Simulation summary

r2SCAN+D4 gives S5O8Cl6 (C2) a D_calc of 2.14 g/cm³.
In experiments on CuI (F-43m), the density is 5.67 g/cm³ (marshite) and the cohesive energy is 2.65 eV per atom. r2SCAN+rVV10 predicts that gamma-copper(I) iodide has a D_calc of 5.91 g/cm³, an energy relative to competing phases of 26 meV/atom and a cohesive energy of the solid of 2.96 eV per atom.
r2SCAN+rVV10 gives CsCuSe3 (C2/c, #15) a D_calc of 5.02 g/cm³, an energy relative to competing phases of 46 meV/atom and a cohesive energy of the solid of 3.17 eV per atom.
PBE predicts that Cr2PSe3Br3 (Cc, #9) has a D_calc of 4.29 g/cm³, an energy relative to competing phases of 19 meV/atom and a cohesive energy of the solid of 3.16 eV per atom.
PBE predicts that LaPtSi (I4_1md, #109) has a D_calc of 8.96 g/cm³, a cohesive energy of the solid of 5.92 eV per atom and a D(E_F) of 0.66 per eV per atom.
r2SCAN+D4 predicts that AuTaBr8 (P-1, #2) has a D_calc of 5.22 g/cm³ and an energy relative to competing phases of 16 meV/atom.
In experiments on Re3B (Cmcm), the density is 19.355 g/cm³ (X-ray). r2SCAN gives Re3B (Cmcm, #63) (no spin) a D_calc of 19.20 g/cm³, a cohesive energy of the solid of 7.43 eV per atom and a D(E_F) of 0.54 per eV per atom.
r2SCAN+rVV10 gives CsInSn2Te6 (P-31m, #162) a D_calc of 4.94 g/cm³, an energy relative to competing phases of 90 meV/atom and a cohesive energy of the solid of 2.93 eV per atom.